{"compound": "gas-phase reaction GeMe3(SiCl3) → GeMe3 + SiCl3", "method": "ωB97M-V//PBE0-D3(BJ)", "bond dissociation enthalpy at 298 K [kJ/mol]": 325.2, "Gibbs energy of reaction at 298 K and 1 bar [kJ/mol]": 270, "Gibbs energy of reaction at 500 K and 1 bar [kJ/mol]": 231, "Gibbs energy of reaction at 700 K and 1 bar [kJ/mol]": 192}
{"compound": "gas-phase reaction SnH3(NH2) → SnH2(NH2) + H", "method": "ωB97M(2)//PBE0-D3(BJ)", "bond dissociation enthalpy at 298 K [kJ/mol]": 307.2}